Calculated properties

formula	case	method	remark	result
interstitial O in amorphous InGaZnO4 of low density (5.24 g/cm³)	at a site where it rests at charge 0 as a peroxide ion, with O bonded to Ga at 1.89 Å, Zn at 2.11 Å, and O bonded to Ga at 1.93 Å, Zn at 2.18 Å, Fermi level at the conduction band minimum, against ½O2	r2SCAN	a learned potential made the glass; not checked against measurements, and a related check on crystals missed; a single hole may be bound too weakly; one site in one model; a lower form of another sort isn't counted; the holes would rather be in the valence band	formation energy in charge state -1 0.20 eV
adsorbed CH2C(C)O on Rh(111)	-	rev-vdW-DF2	this method missed its lab check	formation energy referenced to gas-phase CH4, H2O and H2 3.77 eV
NHN adsorbed on Mo(321)	-	r²SCAN+rVV10//rev-vdW-DF2	the same calculation in rev-vdW-DF2 missed its lab check	E_form using NH3 gas and H2 gas as references 0.12 eV
C vacancy near the SiO2-covered polar faces of 4H-SiC	5.8 Å into the 4H-SiC from interface 2, the C face, (000-1), of 4H-SiC against SiO2, at a site bonded to 4 Si, Fermi level at the VBM of 4H-SiC, against graphite	HSE06	one site in one model; not checked against measurements	defect formation energy in charge state +2 1.65 eV; defect formation energy in charge state +1 3.24 eV; defect formation energy in charge state 0 4.92 eV; defect formation energy in charge state -1 7.65 eV; defect formation energy in charge state -2 10.31 eV
adsorbed CH3C(CH3)OH on Ru(0001)	-	RPBE//rev-vdW-DF2	the same calculation in rev-vdW-DF2 missed its lab check	formation energy referenced to gas-phase CH4, H2O and H2 3.37 eV
adsorbed IrH(CO)3 on Ir(111)	-	optB88-vdW//rev-vdW-DF2	the same calculation in rev-vdW-DF2 missed its lab check	formation energy ΔE_f with respect to solid iridium and gaseous CH4, H2O and H2 3.15 eV
CH2C(O)CHO adsorbed on Cu(111)	-	r²SCAN+rVV10//rev-vdW-DF2	the same calculation in rev-vdW-DF2 missed its lab check	formation energy referenced to gas-phase CH4, H2O and H2 4.86 eV